Simulation summary

## amorphous SiO2 surface with an OH density of 4.1 nm⁻², reaction [C4H12NSi]* + Ru(PhEt)(Et-chd) → [C4H12NSi]Ru(PhEt)* + Et-chd (Ru(PhEt)(Et-chd) = (1-ethyl-1,4-cyclohexadiene)(ethylbenzene)ruthenium) at a full inhibitor layer of bis(dimethylamino)dimethylsilane (bound by SiMe2(NMe2)2 + H* → SiC4H12N* + C2H7N; 2.1 per nm²), less one molecule per cell,, lateral cell area 1.45 nm², under 10 Pa of gas
transition-state theory on optB88-vdW//r2SCAN+rVV10 results
remark: not checked against measurements; a spectator ligand has slipped on or left its metal; from a constrained structure, not a true saddle; one patch of a glass that a learned potential made; the reference layer relaxed to a lower form; the slab has a lower form; the true top may be higher; with estimated vibrations
log₁₀ of the net reaction rate per surface site (s⁻¹) at 150 °C, side reactions ignored: -31.5
log₁₀ of the net reaction rate per surface site (s⁻¹) at 250 °C, side reactions ignored: -25.3
log₁₀ of the net reaction rate per surface site (s⁻¹) at 350 °C, side reactions ignored: -21.6